We ran Boltzmann equation in PET-OMat, on a structure that the potential relaxed and DFT didn't on AlMnF₆ in P1̄, #2 (temperature: 300) and found that its average κL at room temperature (MLIP, BTE) is 6.18 W/(m·K), its κL along the highest-κL direction (BTE, MLIP, 300 K) is 8.07 W/(m·K), its smallest eigenvalue of κ_lat (ML potential, phonon BTE, T = 300 K) is 4.32 W/(m·K), its max-to-min anisotropy ratio of the phonon thermal conductivity at room temperature from BTE calculations with a machine-learned force field is 1.87, its Tr(κL)/3 of the isotope-pure crystal at room temperature from the phonon Boltzmann equation with an ML interatomic potential is 6.18 W/(m·K) and its average fractional linewidth Γ/ω at room temperature from the phonon BTE with an ML potential is 2.49 %.

We ran DFT-r2SCAN on Zn₂SiS₂ in Imm2, #44 and found that its shear modulus of elasticity is 39 GPa and its modulus of elasticity is 100 GPa.

We ran DFT-r2SCAN on Pr4Zn3Si5 in P-6m2 and found that its formation energy per atom is -0.75 eV/atom.

When Nb₂Ta₄C₅ in C2/m, #12 is calculated with DFT-r2SCAN, the K0 is 272 GPa.

When the SnMg₆Ca₃GeSi₃(112̄3) surface in P6₃, #173 is calculated with DFT-r2SCAN (remark: may be polar), the surface energy γ is 0.89 J m⁻².

We ran DFT-r2SCAN on Ti3SnO8 in Immm and found that its total magnetic moment per atom is 0.00 μ_B/atom.

When 1T-silicon ditelluride is calculated with G₀W₀@r2SCAN, the G0W0 electron lifetime at 2 eV is 3.3 fs, the hot-electron inelastic mean free path at 2 eV calculated with G0W0 is 1.8 nm, the hot-electron inelastic mean free path at 5 eV calculated with G0W0 is 1.5 nm, the G0W0 quasiparticle lifetime of holes 2 eV below the Fermi level is 2.6 fs and the hole λ_inel (2 eV, G₀W₀) is 1.9 nm.

We ran DFT-r2SCAN on Lu3Sc2Ge3 in P63/mcm and found that its calculated density is 8.02 g/cm3, its cohesion energy is 4.99 eV/atom and its N(EF) is 0.514 per eV per atom.

As measured, Nb2O5 (orthorhombic, Pbam) has a band gap of 3.5 eV. We ran DFT-HSE06 on ζ-niobium pentoxide and found that its calculated Eg (direct) is 4.22 eV.

We ran r2SCAN+rVV10 on the ordered LiCd₀.₅Zn₀.₅Ga₃As₄(011) surface in Pmm2, #25 and found that its surface energy γ is 0.84 J m⁻².

We ran r2SCAN+U, with HSE06's ε∞ on rhombohedral bismuth ferrite in R3c, #161 and found that its max. k_t² is 34.3 %, its maximum piezoelectric voltage constant g33 is 108.9 mV m/N, its highest thin-film figure of merit for energy harvesting (e31,f²/ε) is 44.7 GPa and its largest squared coupling factor of the thickness-shear mode is 52.1 %.

When TlTe₂ in P3̄m1, #164 is calculated with optB86b-vdW, the formation energy per atom is 0.02 eV/atom.

We ran DFT-HSE06 on Ag₃KRb₂P₂ in R3̄m, #166 and found that its calculated electronic band gap is 2.02 eV.

When Zr3GaO in Cmcm is calculated with isotropic Eliashberg theory in r2SCAN, the superconducting critical temperature Tc from the isotropic Eliashberg equations is 0.8 K.

When LuTh2H6 in I4/mmm (spin-orbit: if heavy) is calculated with the bands' velocities (r2SCAN, with PBEsol's spin-orbit correction), the intraband plasma energy at the r2SCAN level is 3.33 eV.

When CuBF₅ in P2₁/c, #14 is calculated with DFT-r2SCAN, the calculated Eg (direct) is 1.74 eV.